Within DFT-HSE06, a substitutional tin impurity at the indium site (Sn_In) in ScInSe2 [R3m, No. 160] is found to have a charge-state transition level (0/−1) referenced to the VBM of 0.00 eV and a charge-state transition level (0/−1) under the CBM of 0.40 eV.
A substitutional vanadium impurity at the tungsten site in 2H-WTe2 [P63/mmc, No. 194] was studied in DFT-HSE06, where its charge-state transition level (0/−1) referenced to the VBM equals 0.40 eV and its charge-state transition level (0/−1) under the CBM equals 0.84 eV.